DFT results

MACE-MPA-0 (machine-learned potential) predicts that a gallium-on-nickel substitution (GaNi) (site 3 of 3) in Ni3Pd3Rb4S8 [C2] (1 out of 6) has an energy of substitution of 0.32 eV.
rev-vdW-DF2 gives an antimony-on-tellurium substitution (SbTe) (site 1 of 2) in GaIn3Te2Se2 [P3m1] (1 out of 8) an energy of substitution of 1.20 eV.
DFT-PBE predicts that an arsenic-on-selenium substitution (AsSe) in a sheet of ordered AlSe0.5S0.5 (1 out of 9) (remark: doubtful: it includes the strain energy of another functional's geometry) has an energy of substitution of 2.06 eV.
AM05 gives a niobium-on-tungsten substitution (NbW) (6-fold site) in W2ZnCdO8 [P2] (1 out of 4) (remark: doubtful: it includes the strain energy of another functional's geometry) an energy of substitution of 0.41 eV.
DFT (LDA) gives S substituting for I in KIF4 [Fmmm] (1 in 4) an energy of substitution of 0.97 eV.
MACE-MPA-0 (machine-learned potential) predicts that an arsenic-on-tin substitution (AsSn) in ordered Sn0.125Ge0.875 [Pmm2] (1 out of 4) has an energy of substitution of -0.06 eV.
DFT-PBEsol gives a niobium-on-zirconium substitution (NbZr) (site 1 of 3) in TiZr5N6 [Pmmm] (1 out of 10) an energy of substitution of 1.39 eV.
DFT-PBEsol gives a tellurium-on-chlorine substitution (TeCl) in ZnLi2Cl4 [I41/amd] (1 out of 16) an energy of substitution of 3.44 eV.